C2H6 adsorbed on bare TiN(100), coverage 0.86 per nm², intact by r2SCAN+rVV10 => shortest bond from adsorbate H to surface Ti 2.47 Å, largest change in d(C–H) from the free to the adsorbed molecule 0.007 Å, largest adsorption-induced change in C-C bond length -0.002 Å
atomic H adsorbed on Si/Ti-terminated C54-TiSi2(131) (axes a < b < c) by rev-vdW-DF2 => shortest H–Ti bond length between adsorbate and surface 1.89 Å